DFT results

Compound; Symmetry; Case; Functional; Electronic DOS in a window of about ±0.2 eV centered on the Fermi energy [states/eV per atom]
Ti4AsSiN2; P-6m2; on the lattice of Ti4AuSiN2; HSE06; 0.432